We ran r2SCAN+rVV10 on rhombohedral Fe4Ir (R-3m, No. 166) and found that its ratio of the second-greatest to the greatest of the three principal plasma energies is 0.98, its share of sunlight that a flat surface absorbs is 38 %, its transmittance of daylight through a film 10 nm thick is 23 %, its plasmonic quality −ε1/ε2 at 633 nm is 0.24, its reflectance at 633 nm is 60 % and its contrast of the reflectance between polarisations at 633 nm is 0 points. We ran DFT (r2SCAN) on cubic V4Co2N (Fd-3m, No. 227) and found that its ratio of the second-greatest to the greatest of the three principal plasma energies is 1, its share of sunlight that a flat surface absorbs is 39 %, its transmittance of daylight through a film 200 nm thick is 0.00 %, its plasmonic quality −ε1/ε2 at 555 nm is 0.00, its reflectance at 555 nm is 57 % and its contrast of the reflectance between polarisations at 555 nm is 0 points.